Simulation summary

| compound | symmetry | method | result |
|---|---|---|---|
| triclinic C₁₄H₂₀O₂ | P1̄ | r²SCAN+rVV10 | conduction-band density-of-states effective mass 5.2 m0; effective conduction band density of states (300 K) 3e+20 cm⁻³; energy separation between the two lowest conduction bands 0.00 eV; effective hole mass 2.9 m0; hole density-of-states effective mass 4.5 m0; valence-band effective DOS at 300 K 2.4e+20 cm⁻³ |
| orthorhombic Ni₃OF₅ | Pmn2₁ | r²SCAN+U | conduction-band density-of-states effective mass 28 m0; effective conduction band density of states (300 K) 3.8e+21 cm⁻³; spacing of the two lowest conduction bands in the spin channel of the CBM 0.00 eV; effective hole mass 4.0 m0; hole density-of-states effective mass 4.1 m0; valence-band effective DOS at 300 K 2.1e+20 cm⁻³ |
| Rb3CeF7 | Cm | r2SCAN | conduction-band density-of-states effective mass 46 m0; effective conduction band density of states (300 K) 7.9e+21 cm⁻³; energy separation between the two lowest conduction bands 0.11 eV; effective hole mass 26 m0; hole density-of-states effective mass 21 m0; valence-band effective DOS at 300 K 2.4e+21 cm⁻³ |
| LaPdIrO6 | P-31c | r2SCAN | conduction-band density-of-states effective mass 14 m0; effective conduction band density of states (300 K) 1.3e+21 cm⁻³; spacing of the two lowest conduction bands in the spin channel of the CBM 0.00 eV; effective hole mass 13 m0; hole density-of-states effective mass 14 m0; valence-band effective DOS at 300 K 1.3e+21 cm⁻³ |
| orthorhombic C₆H₂CaO₄S | Pbcm | r²SCAN+rVV10 | conduction-band density-of-states effective mass 3.4 m0; effective conduction band density of states (300 K) 1.6e+20 cm⁻³; energy separation between the two lowest conduction bands 0.00 eV; effective hole mass 2.3 m0; hole density-of-states effective mass 6.0 m0; valence-band effective DOS at 300 K 3.7e+20 cm⁻³ |
| La6RhGe2S14 | P1 | r2SCAN | conduction-band density-of-states effective mass 1.5 m0; effective conduction band density of states (300 K) 4.7e+19 cm⁻³; spacing of the two lowest conduction bands in the spin channel of the CBM 0.57 eV; energy offset to the CBM of the other spin channel 0.19 eV; effective hole mass 5.6 m0; hole density-of-states effective mass 3.0 m0 |
| tetragonal FeCdI₄ | I4̄ | r²SCAN+U+rVV10 | conduction-band density-of-states effective mass 6.1 m0; effective conduction band density of states (300 K) 3.8e+20 cm⁻³; spacing of the two lowest conduction bands in the spin channel of the CBM 0.12 eV; effective hole mass 2.6 m0; hole density-of-states effective mass 5.0 m0; valence-band effective DOS at 300 K 2.8e+20 cm⁻³ |
| Cs5AsP4S12 | P42/m | r²SCAN+rVV10 | conduction-band density-of-states effective mass 3.4 m0; effective conduction band density of states (300 K) 1.6e+20 cm⁻³; energy separation between the two lowest conduction bands 0.00 eV; effective hole mass 2.4 m0; hole density-of-states effective mass 3.2 m0; valence-band effective DOS at 300 K 1.4e+20 cm⁻³ |
| monoclinic PuTlCl₄ | C2/c | r²SCAN+rVV10 | conduction-band density-of-states effective mass 11 m0; effective conduction band density of states (300 K) 9.6e+20 cm⁻³; spacing of the two lowest conduction bands in the spin channel of the CBM 0.00 eV; energy offset to the CBM of the other spin channel 1.59 eV; hole density-of-states effective mass 25 m0; valence-band effective DOS at 300 K 3.2e+21 cm⁻³ |
| orthorhombic Rb₅I₄Cl | Immm | r²SCAN+rVV10 | conduction-band density-of-states effective mass 0.36 m0; effective conduction band density of states (300 K) 5.4e+18 cm⁻³; energy separation between the two lowest conduction bands 0.88 eV; effective hole mass 2.8 m0; hole density-of-states effective mass 3.1 m0; valence-band effective DOS at 300 K 1.3e+20 cm⁻³ |
| cubic PuGeF₆ | Fm3̄m | r2SCAN | conduction-band density-of-states effective mass 18 m0; effective conduction band density of states (300 K) 2e+21 cm⁻³; spacing of the two lowest conduction bands in the spin channel of the CBM 0.46 eV; effective hole mass 1.8 m0; hole density-of-states effective mass 1.7 m0; valence-band effective DOS at 300 K 5.3e+19 cm⁻³ |
| Rb3NpGe2O8 | C2/m | r2SCAN | conduction-band density-of-states effective mass 10 m0; effective conduction band density of states (300 K) 8e+20 cm⁻³; spacing of the two lowest conduction bands in the spin channel of the CBM 0.00 eV; energy offset to the CBM of the other spin channel 0.60 eV; effective hole mass 6.6 m0; hole density-of-states effective mass 5.3 m0 |
| trigonal (CH₃NH₃)₂AgInBr₆ | P3̄ | r²SCAN+rVV10 | conduction-band density-of-states effective mass 1.1 m0; effective conduction band density of states (300 K) 3e+19 cm⁻³; energy separation between the two lowest conduction bands 1.09 eV; effective hole mass 4.0 m0; hole density-of-states effective mass 7.7 m0; valence-band effective DOS at 300 K 5.4e+20 cm⁻³ |
| tetragonal NpBiPbO₆ | P4₂nm | r2SCAN | conduction-band density-of-states effective mass 40 m0; effective conduction band density of states (300 K) 6.2e+21 cm⁻³; energy separation between the two lowest conduction bands 0.00 eV; effective hole mass 1.4 m0; hole density-of-states effective mass 1.4 m0; valence-band effective DOS at 300 K 4.1e+19 cm⁻³ |
| monoclinic Ga₂TeSeS | Cc | r²SCAN+rVV10 | conduction-band density-of-states effective mass 0.36 m0; effective conduction band density of states (300 K) 5.4e+18 cm⁻³; energy separation between the two lowest conduction bands 0.00 eV; effective hole mass 1.1 m0; hole density-of-states effective mass 2.1 m0; valence-band effective DOS at 300 K 7.9e+19 cm⁻³ |
| monoclinic Mo₂FeBaO₈ | C2/m | r²SCAN+U | conduction-band density-of-states effective mass 1.5 m0; effective conduction band density of states (300 K) 4.7e+19 cm⁻³; spacing of the two lowest conduction bands in the spin channel of the CBM 0.02 eV; energy offset to the CBM of the other spin channel 0.37 eV; effective hole mass 28 m0; hole density-of-states effective mass 11 m0 |